Calculated properties

Calculations on HfZr₂V₂N₅ [#166] with r2SCAN (remark: not the ground state; doubtful) yield an electronic DOS in a window of about ±0.4 eV centered on the Fermi energy of 0.567 states/eV per atom. Calculations on PtCu5Ni [P1] with HSE06 yield an electronic DOS in a window of about ±0.4 eV centered on the Fermi energy of 0.284 states/eV per atom. Calculations on a Cd-for-Mg substitution in Mg₂YPt₉ [#123] (substitution level 1/4) with AM05 yield an electronic DOS in a window of about ±0.4 eV centered on the Fermi energy of 0.792 states/eV per atom. With TM, we obtain for Mg2ScZn9 [C2/m] an electronic DOS in a window of about ±0.4 eV centered on the Fermi energy of 0.340 states/eV per atom. Calculations on Cu substituting for Ni (site 5 of 5) in Fe3Co2Ni5 [P3m1] (5% Cu) with PBEsol yield an electronic DOS in a window of about ±0.4 eV centered on the Fermi energy of 1.297 states/eV per atom, a degree of spin polarisation around EF of -33.92 %, a M_tot per cell of 52.6 μB and a largest atomic spin magnetic moment of 2.382 μB. With r2SCAN, we obtain for a Ga-for-Pb substitution in PbRu₂ZrO₆ [#146] (substitution level 1/4) an electronic DOS in a window of about ±0.4 eV centered on the Fermi energy of 0.377 states/eV per atom, a degree of spin polarisation around EF of -68.51 %, a M_tot per cell of 7 μB and a largest atomic spin magnetic moment of 0.869 μB. With r2SCAN+SOC, we obtain for a neutral Pt antisite on the Sc site in Sc₃PtGa₅ [#189] (27-atom supercell) an electronic DOS in a window of about ±0.4 eV centered on the Fermi energy of 0.347 states/eV per atom. With rMS-RPBEl, we obtain for a Pb-for-Ga substitution (site 1 of 3) in La₂Pt₃InGa₄ [#21] (substitution level 1/12) an electronic DOS in a window of about ±0.4 eV centered on the Fermi energy of 0.513 states/eV per atom. Calculations on CuAl2-type AgIn₂ with HSEsol yield an electronic DOS in a window of about ±0.4 eV centered on the Fermi energy of 0.324 states/eV per atom. Calculations on F substituting for O (6-fold site) in La2CuO4 [Cmce] (1 in 16) with HSE06 yield an electronic DOS in a window of about ±0.4 eV centered on the Fermi energy of 0.085 states/eV per atom. With LDA, we obtain for a neutral Sn vacancy defect (site 4 of 4) in Au₃Cu₅Sn₈ [#164] (48-atom supercell) an electronic DOS in a window of about ±0.4 eV centered on the Fermi energy of 0.355 states/eV per atom. With r2SCAN+rVV10, we obtain for Co substituting for Ni in Ru2NiCuAl4 [Cm] (1 in 4) an electronic DOS in a window of about ±0.4 eV centered on the Fermi energy of 0.348 states/eV per atom. With HSE12, we obtain for YTa₁₅Se₈ [#107] an electronic DOS in a window of about ±0.4 eV centered on the Fermi energy of 0.373 states/eV per atom. Calculations on Ti₃In₂Se₆ [#12] with PBEsol yield an electronic DOS in a window of about ±0.4 eV centered on the Fermi energy of 0.572 states/eV per atom. Calculations on Pd2Au [I4/mmm] with r2SCAN yield an electronic DOS in a window of about ±0.4 eV centered on the Fermi energy of 1.173 states/eV per atom. With r2SCAN, we obtain for an Au-for-Ge substitution in orthorhombic Cu₂GeSe₃ (substitution level 1/5) an electronic DOS in a window of about ±0.4 eV centered on the Fermi energy of 0.317 states/eV per atom. With r2SCAN, we obtain for a neutral Sr vacancy defect (next to 4 Ag and 3 Ga) in Sr₂AgGa [#11] (32-atom supercell) an electronic DOS in a window of about ±0.4 eV centered on the Fermi energy of 0.683 states/eV per atom. With SOGGA, we obtain for a neutral Co vacancy defect (next to 4 Co and 4 Fe) in Fe₃Co₄ [#160] (28-atom supercell) an electronic DOS in a window of about ±0.4 eV centered on the Fermi energy of 1.017 states/eV per atom, a degree of spin polarisation around EF of -60.71 %, a M_tot per cell of 56.87 μB and a largest atomic spin magnetic moment of 2.696 μB. With HSE06, we obtain for a neutral Si antisite on the Au site (5-fold site) in YAu₂Al₄Si [#129] (32-atom supercell) an electronic DOS in a window of about ±0.4 eV centered on the Fermi energy of 0.234 states/eV per atom. With r2SCAN, we obtain for Sr₂Ga₃ [#63] an electronic DOS in a window of about ±0.4 eV centered on the Fermi energy of 0.531 states/eV per atom. With PBEsol, we obtain for a neutral Si-on-Ge antisite (site 4 of 7) in Ge7Si2C3 [Cm] (36-atom cell) an electronic DOS in a window of about ±0.4 eV centered on the Fermi energy of 0.095 states/eV per atom. Calculations on a neutral Ti vacancy in Ti2V3Fe [R-3m] (24-atom cell) with HISS yield an electronic DOS in a window of about ±0.4 eV centered on the Fermi energy of 0.635 states/eV per atom. With HSE06, we obtain for a neutral Se-on-Te antisite (site 1 of 2) in La8Bi3Te4Se [R-3m] (32-atom cell) an electronic DOS in a window of about ±0.4 eV centered on the Fermi energy of 0.451 states/eV per atom. With HSE12s, we obtain for W₂Mo₅C₇ [#187] an electronic DOS in a window of about ±0.4 eV centered on the Fermi energy of 0.148 states/eV per atom, a Hill-averaged shear modulus GH of 301.8 GPa, an isotropic Young's modulus in the Voigt–Reuss–Hill (VRH) scheme of 728.2 GPa, a second-order elastic constant C11 of 751.9 GPa, a second-order elastic constant C12 of 248.3 GPa and a second-order elastic constant C13 of 177.4 GPa.